Q: What does Meep, on r²SCAN with the gap of HSE06 give for Ba<sub>3</sub>Cu<sub>2</sub>O<sub>5</sub> (Immm) (gap: HSE06, wavelength: 277, period: 76, width: 23, height: 114)?
A: The wire-grid extinction ratio (ER) at λ = 277 nm is 3.9 dB and the optical transmission through the wire-grid polarizer (WGP) at 277 nm is 77 %.